NaAlS₂ (I4/mcm, No. 140); r²SCAN+rVV10; magnetic moment per atom 0.00 μB per atom
Na₂S (Cmce, No. 64); r2SCAN; magnetic moment per atom 0.00 μB per atom
CsRb₂As (Pmmn, No. 59); r2SCAN; magnetic moment per atom 0.00 μB per atom
TlIO₃ (Pnma, No. 62); r²SCAN+rVV10; magnetic moment per atom 0.00 μB per atom
U₃P₃S (R3c, No. 161); PBE; magnetic moment per atom 0.95 μB per atom
HgBeCrF₄ (P4/n, No. 85); r²SCAN+rVV10; magnetic moment per atom 0.00 μB per atom
YBiBr6 (Fdd2); PBE; magnetic moment per atom 0.00 μB per atom
4H-GaSe; HSE06+D3; magnetic moment per atom 0.00 μB per atom
CoMn₂O₄ (Imma, No. 74); r²SCAN+rVV10; magnetic moment per atom 0.71 μB per atom; vs lab value: CoMn2O4 (spinel): saturation moment per atom = 0.014 μB (4 K)
Ni₃Te (I4/mmm, No. 139); r²SCAN+rVV10 (remark: the magnetic order is undecided); magnetic moment per atom 0.00 μB per atom
KGd₂CuMo₄O₁₆ (C2/c, No. 15); r2SCAN (remark: the magnetic order is undecided); magnetic moment per atom 0.00 μB per atom
ThUAs₂ (R3̄m, No. 166); r2SCAN (remark: the magnetic order is undecided); magnetic moment per atom 0.66 μB per atom